Calculated properties

crystal & space group & case & functional & remark & result \\
\hline
intermetallic Pt$_2$Pd$_5$ & No. 12 & (0 0 1) face, 18.2 Å film & HSE06 & - & computed band gap 0.0 eV \\
Sc6RuBi2 & P-62m & neutral H interstitial, 27-atom cell, from the pure elements & optB88-vdW & doubtful: it includes the strain energy of another functional's geometry & E$_{form}$ -0.8 eV \\
Ni$_2$Sr$_2$As$_2$N & No. 12 & - & r2SCAN & - & V/N 19 Å3/atom \\
intermetallic HfFePd$_6$ & No. 194 & Co$_{Pd}$ (site 2 of 2), 1 in 24 & PET-OMat-S (machine-learned potential) & - & energy of substitution 0.9 eV \\
MnLaNP & No. 129 & V$_{La}^{×}$, 32-atom cell, from the pure elements & SevenNet-l3i5 (machine-learned potential) & - & E$_{form}$ 1.8 eV \\
ordered Hf$_{0.2}$Ti$_{0.8}$Se$_{1.6}$Te$_{0.4}$ & No. 164 & Te$_{i}^{×}$, 45-atom cell, from the pure elements & r2SCAN+D3(BJ) & - & E$_{form}$ 2.3 eV \\
intermetallic Ti$_4$TaAl$_5$ & No. 123 & Pb$_{Al}$ (site 2 of 3), 1 in 20 & PET-OMAD-S (machine-learned potential) & - & energy of substitution 1.7 eV \\
Na$_2$PtS$_2$ (sodium platinum sulfide) & No. 36 & - & DD-RSH-CAM & - & computed widest gap in the density of states around E$_F$ 2.910 eV; computed HOMO-LUMO gap 2.910 eV \\
CuZr$_4$C$_2$N & No. 166 & V$_{C}^{×}$, 32-atom cell, from the pure elements & HSE06 & doubtful: it includes the strain energy of another functional's geometry & E$_{form}$ 2.3 eV \\
intermetallic Mn$_3$Sn$_2$ & No. 166 & (10$\bar{1}$1) face, 4.5 Å film & PBEsol+SOC & not the ground state; doubtful & density of electronic states g(E) within roughly 0.2 eV on either side of the Fermi level 1.521 states/eV per atom; maximum local spin moment 1.333 μ_B; largest absolute orbital contribution to an atom's magnetic moment 0.021 μ_B \\
CsKAgSb (cesium potassium silver antimonide) & No. 40 & (1 1 0) face, 10.2 Å film & r2SCAN & - & VBM depth below vacuum 2.1 eV \\
RhCoPt2 & R-3m & - & HSEsol & doubtful: the cells may be in different spin or electronic states, so their differences needn't come from the stated change & magnetic moment 0.7 μB/atom \\